We ran r2SCAN on C substituting for Si at the (131) twin boundary in C54 TiSi2 (substituting on the most open Si site, one solute atom per 0.73 nm², with a the shortest axis and c the longest) (remark: not checked against measurements; the solute relaxes over 1 Å off that site) and found that its segregation energy from a substitutional site in bulk TiSi2 (negative if bound) is -0.36 eV.